DFT results

* RhRuV2 (C2/m, No. 12): r2SCAN ΔEf -0.38 eV atom⁻¹
* LiTaO3 (R3m): r²SCAN shifted to the HSE06 gap direct optical absorption onset E_onset at 1 μm⁻¹ 5.60 eV, theoretical blueshift of the absorption onset from the bandgap 1.01 eV, direct optical absorption onset E_onset at 10 μm⁻¹ 5.68 eV, direct optical absorption coefficient α at λ = 589 nm 0.00 per μm, theoretical maximum power conversion efficiency of a 0.5 μm thick solar cell from direct absorption 0.0 %
* Hf6PtBi (Pm-3): r2SCAN unscreened Drude plasma frequency ħω_p 2.44 eV, lowest-energy plasmon 15.90 eV, plasmonic quality factor −ε1/ε2 at 633 nm 0.42, solar-weighted absorptance of an optically thick sample 38 %, daylight transmittance of a 10 nm film 22 %, average interband dielectric loss factor ε″ over the 800–2500 nm band 49
* MgNi9Zr2 (P4/mmm, No. 123): r2SCAN EFG tensor eigenvalue Vzz for Mg -0.13 ×10²¹ V/m², electric field gradient asymmetry η at the magnesium nucleus 0.00, size of the Mg NMR quadrupolar coupling CQ 0.643 MHz, highest nuclear quadrupole resonance frequency of magnesium 0.193 MHz, EFG tensor eigenvalue Vzz for Zr 0.31 ×10²¹ V/m², electric field gradient asymmetry η at the zirconium nucleus 0.00